First-principles data

According to r2SCAN+rVV10 with HSE06 band edges, chlorine at the selenium position in Ge4Se9 [#29] (site 4a at 0.15 0.34 0.48, in the growth that favours it most) has a defect formation energy ΔHD,q (q = +1, EF = EV) of 0.15 eV, a defect formation energy ΔHD,q (q = 0, EF = EV) of 1.31 eV and a defect formation energy ΔHD,q (q = -1, EF = EV) of 2.47 eV.
According to r2SCAN with HSE06 band edges, Sn vacancy in BeSnP2 [I-42d] (in the growth that favours it most) (remark: further charges may be stable) has a defect formation enthalpy with the Fermi energy at midgap of 2.19 eV.
According to r2SCAN+U, the (011) facet of MnGe2F6 [#14] (terminated by a half-occupied layer of F over Ge, a half-occupied layer of F and GeF) has a height of occupied surface states above the valence-band maximum (VBM) of 0.20 eV and a mean in-plane tensile surface stress of 0.1 N/m.
According to HSE, the (100) facet of LiBeAs [#129] (terminated by a half-occupied layer of LiBeAs over LiBeAs, from the bulk band edges) has an ionization potential of 4.57 eV.
At the r²SCAN level, the (0001) facet of chromium gallium carbide (Cr2GaC) [#194] (terminated by Cr over C and, on the other side, terminated by Ga over Cr) shows a γ_avg of 2.07 J/m^2 and a tensile surface stress averaged over both faces and all in-plane directions of -0.3 N/m.
According to r²SCAN, an interstitial hydrogen atom next to an interstitial hydrogen atom in α-quartz silicon dioxide [#154] (remark: the host may rearrange around H_i–H_i(-2)) has a complex binding energy (positive means attraction) for H_i^{-} + H_i^{-} ⇌ (H_i-H_i)^{2-} of -0.60 eV.
According to HSE, magnesium at the titanium position next to magnesium at the titanium position in anatase titania (remark: the host may rearrange around Mg_Ti–Mg_Ti(0)) has a complex binding energy (positive means attraction) for Mg_Ti^{0} + Mg_Ti^{0} ⇌ (Mg_Ti-Mg_Ti)^{0} of 0.93 eV.
According to r2SCAN+rVV10 with HSE06 band edges, a missing hydrogen atom in haidingerite (CaHAsO4·H2O) (site 8d at 0.19 0.24 0.31) has a (+/0) thermodynamic transition level above the valence band edge of 1.60 eV, a (+/0) thermodynamic transition level below the conduction band edge of 4.67 eV, a (0/−) thermodynamic transition level above the valence band edge of 2.07 eV and a (0/−) thermodynamic transition level below the conduction band edge of 4.21 eV.